Calculated properties

crystal & symmetry & theory & result \\
\hline
Ba8La15WO32 & R-3m & HSE06 & formation energy per atom -3.14 eV per atom \\
Tc$_{2}$HfPa & Fm$\bar{3}$m & r2SCAN & specific surface energy of the easiest face in its most favourable termination 1.39 J m⁻²; work function Φ for the most stable facet and termination 3.54 eV \\
GaCdPS & Pca2$_{1}$ & r2SCAN & formation energy per atom -0.64 eV per atom \\
gadolinium scandate (GdScO$_{3}$) & P6$_{3}$cm & HSE06 & calculated band gap E$_{g}$ 4.82 eV \\